Relaxed structures from a DFT study of the gas-phase protolysis MoO2I2 + HN(CH3)2 → MoO2(N(CH3)2)I + HI

They can include metastable forms and fragments. Learned potentials proposed many of the starting structures.

The reactants' complex (2 C, 7 H, 2 I, 1 Mo, 1 N and 2 O atoms, singlet), relaxed in ωB97X-D3(BJ):
15
pbc="F F F"
Mo 0.854 1.267 0.931
I 1.945 2.767 2.785
I -1.469 1.426 2.296
O 1.014 2.193 -0.445
O 1.912 -0.026 0.884
C -0.617 -1.467 0.337
H 0.38 -1.927 0.358
H -1.304 -2.099 -0.248
H -0.992 -1.371 1.363
N -0.503 -0.126 -0.273
H -1.422 0.309 -0.25
C -0.043 -0.219 -1.675
H 0.993 -0.584 -1.683
H -0.679 -0.917 -2.243
H -0.07 0.775 -2.137
